First-principles data

Calculations on In2Ga3As2Sb3 (space group Cm) with PBEsol+D3(BJ) (remark: doubtful: the k-points may have missed a band edge, or a crossing of bands) yield a computed HOMO-LUMO energy gap ΔEHL of 0.109 eV. With HSE06 hybrid DFT, we obtain for MgAgLa4HgSn (space group Pmmm) an E_f of -0.5 eV/atom. With r2SCAN+SOC, we obtain for Ta2AgAl3 (space group P63/mmc) an electronic density of states near the Fermi level (within about 0.4 eV) of 0.250 states/eV per atom. With optB86b-vdW, we obtain for Bi_{Mg} in geikielite (MgTiO3) (1 in 8) (remark: doubtful: it includes the strain energy of another functional's geometry) a substitutional energy of 5.9 eV. With MN15-L, we obtain for Pd_{Fe} in tetrataenite (NiFe) (25% Pd) an electronic density of states near the Fermi level (within about 0.4 eV) of 0.578 states/eV per atom, a spin polarization P close to the Fermi level of -58.72 %, a net spin magnetisation per cell of 12.55 μB and a maximum local spin moment of 3.242 μB. Calculations on a (110)-oriented surface of Sc3CP (space group Cmcm) (13.3 Å film) with r2SCAN meta-GGA yield a γ_surf of 1.8 J/m2. With r2SCAN meta-GGA, we obtain for the (100) surface of BaCuAs (space group I41md) (4.4 Å film) a mean nearest-neighbour (NN) spacing of 2.596 Å, a film thickness measured between the outermost atomic centers of 3.887 Å and a minimum atomic pair distance r_min of 2.304 Å. Calculations on a neutral Zr vacancy (17-fold site) in Zr5Sn3N (space group P63/mcm) (36-atom cell) with r2SCAN meta-GGA yield a displacement d_max of the most displaced host atom of 0.172 Å. With DFT (PBEsol), we obtain for a (110)-oriented surface of Mg2AuAg (space group Fm-3m) (13.9 Å film) an electronic density of states near the Fermi level (within about 0.2 eV) of 0.325 states/eV per atom. Calculations on a neutral Cu vacancy in Cu2SiTe4 (space group I-42m) (35-atom cell, from the pure elements) with r2SCAN+SOC (remark: doubtful: it includes the strain energy of another functional's geometry) yield an energy of formation of 0.9 eV. Calculations on Hf_{Lu} in M-type LuTaO4 (space group C2/c) (1 in 4) with HSE06 hybrid DFT yield a computed largest Eg near the Fermi energy of 4.093 eV, a computed HOMO-LUMO energy gap ΔEHL of 1.137 eV and a net spin magnetisation per cell of 1 μB. Calculations on a (100)-oriented surface of NbNiGe (space group Pnma) (12.5 Å film) with optB86b-vdW (remark: doubtful: it includes the strain energy of another functional's geometry) yield a γ_surf of 2.8 J/m2. Calculations on Fe4As4TeSe3 (space group P1) with r2SCAN meta-GGA (remark: doubtful) yield a mh* (harmonic average over directions) of 1.881 m₀. With r2SCAN meta-GGA, we obtain for C_{N} (site 1 of 3) in In2Al2N3P (space group Pm) (1 in 12) a substitutional energy of 2.2 eV. Calculations on a (100)-oriented surface of PrCu2Sn2 (space group P4/nmm) (6.6 Å film) with PBEsol+SOC yield a net spin moment of 0.5 μB/atom. With r2SCAN+D3(BJ), we obtain for HfW2O8 (space group P-3m1) a computed energy band gap of 4.3 eV. Calculations on a (11-20)-oriented surface of Pt3Ni4 (space group R-3m) (5.3 Å film) with DFT (PBEsol) yield a net spin moment of 0.5 μB/atom. With HISS, we obtain for Ga_{Al} in YAlGeO5 (space group Pbam) (1 in 4) a computed largest Eg near the Fermi energy of 6.991 eV and a computed HOMO-LUMO energy gap ΔEHL of 6.991 eV. With vdW-DF-cx, we obtain for Ba_{Cs} (6-fold site) in Cs3IrF6 (space group C2/m) (1 in 9) a net spin magnetisation per cell of 1 μB and a maximum local spin moment of 0.810 μB. Calculations on a (11-20)-oriented surface of Pb4CdS3Se2 (space group R3m) (6.2 Å film) with HSE06 hybrid DFT (remark: doubtful: the cell's symmetry or starting geometry may have kept it from a lower structure) yield a γ_surf of 0.4 J/m2. Calculations on Zr_{Sc} in ScO2 (space group C2/m) (1 in 8) with r2SCAN meta-GGA (remark: doubtful) yield a substitutional energy of 0.9 eV. With DFT (PBEsol), we obtain for Sn_{Sb} in Sr2CdAsSb (space group Cmc21) (1 in 6) (remark: doubtful) a substitutional energy of 1.2 eV. Calculations on BaFeO6I (space group P312) with TASK (remark: not the ground state) yield a net spin moment of 0.6 μB/atom. With r2SCAN meta-GGA, we obtain for a neutral Si vacancy in Cr2Si2O7 (space group C2/m) (33-atom cell) (remark: not the ground state) a net spin magnetisation per cell of 14 μB and a maximum local spin moment of 2.478 μB.